## BeCdSn2P4 [I-4], (100) surface, 11.3 Å film
HSE06@PBE results
electron affinity (EA): 3.72 eV

## zinc-blende BP [F-43m], (110) surface, 20.9 Å film
HSE06@PBE results
electron affinity (EA): 4.72 eV

## HfSiC2(11-20) [R3m], 6.6 Å thick
LDA results
electron affinity (EA): 3.36 eV

## Ga3PAs2(100) [I-4m2], 7.9 Å thick
HSE06@PBE results
electron affinity (EA): 3.76 eV

## CdCl2 [R-3m], freestanding sheet, number of layers: 2
rev-vdW-DF2 results
electron affinity (EA): 4.55 eV

## Ga4Te2SeS [Cm], freestanding sheet, number of layers: 3
HSE06@PBE results
remark: doubtful
electron affinity (EA): 4.00 eV

## BaCdPF [P4/nmm], (100) surface, 4.3 Å film
BLYP results
electron affinity (EA): 2.05 eV

## Sc2O3(0001) [R-3c], 9.6 Å thick
HSE06 results
electron affinity (EA): 3.22 eV

## SnGe2Te3(010) [Cm], 4.3 Å thick
LDA results
electron affinity (EA): 4.28 eV

## In4Se3S [Pm], freestanding sheet, number of layers: 2
r²SCAN+rVV10 results
remark: doubtful
electron affinity (EA): 4.42 eV

## zinc-blende SiGe [F-43m], (110) surface, 11.8 Å film, hydrogen-capped
HSE06@PBE results
electron affinity (EA): 3.20 eV

## GeSiO4(001) [P21/c], 9.4 Å thick
RPBE results
electron affinity (EA): 4.27 eV

## R-Nb2O5(110), 7.3 Å thick
LAK results
electron affinity (EA): 3.88 eV
measured: Nb2O5 (phase not stated): electron affinity 4.25 eV

## TiO2, slab cut parallel to the (100) plane, with a thickness of about 9 Å
RPBE results
electron affinity (EA): 5.19 eV

## LaOBiS2, freestanding sheet
r2SCAN results
electron affinity (EA): 4.26 eV

## CdI2-type MgCl2, freestanding sheet, number of layers: 4
r²SCAN+rVV10 results
electron affinity (EA): 1.93 eV

## In2AlP3(010) [Cc], 10.5 Å thick
HSE06@PBE results
electron affinity (EA): 3.55 eV

## Ga2AlN3(11-20) [P3m1], 6.3 Å thick
LDA results
electron affinity (EA): 4.05 eV

## 4H-SnS2, freestanding sheet, number of layers: 5
PBE+D3 results
remark: doubtful
electron affinity (EA): 5.54 eV
measured: SnS2 (P-3m1): electron affinity 4.16 eV (single crystal, 300 K, slight surface contamination, possible band bending, XPS and IPES)

## CdO(110) [F-43m], 7.2 Å thick
PBE+SOC results
electron affinity (EA): 4.73 eV

## hexagonal H2CdO2, freestanding sheet, number of layers: 4
PBE+D3(BJ) results
electron affinity (EA): 2.50 eV

## polar orthorhombic HfO2(100) [Pca21], 10.4 Å thick
HSE06@PBE results
electron affinity (EA): 2.42 eV
measured: HfO2 (phase not stated): electron affinity 2.7 eV

## vacancy-ordered double perovskite Cs2TeCl6(111) [Fm-3m], 6.2 Å thick
HSE06 results
electron affinity (EA): 3.01 eV

## β-Sn3N4(0001), 6.9 Å thick
PBE+D3(BJ) results
electron affinity (EA): 4.97 eV